DFT results

According to r2SCAN+D3(BJ), I on the Se site in skippenite (Bi2Se2Te) (R-3m) (substitution level 1/14) has a lattice constant a of 4.279 Å, a lattice constant c of 30.02 Å, a mean distance from the doped site to its 3 nearest neighbours of 3.222 Å and a change in volume per atom of 2.261 %.
According to RS-DDH, Bi2Si3O9 (P63/m) has a calculated widest gap near the Fermi level of 5.998 eV and a calculated gap between filled and empty levels of 5.998 eV.
At the GGA-PBEsol level, a (101) slab of tetragonal FrCdP (P4/nmm) (8.0 Å thick) shows a calculated smallest direct gap of 0.292 eV.
At the HSE06 level, Al substituting for Ir in IrMoO5 (Amm2) (1 in 4) shows a substitution energy of -5.75 eV.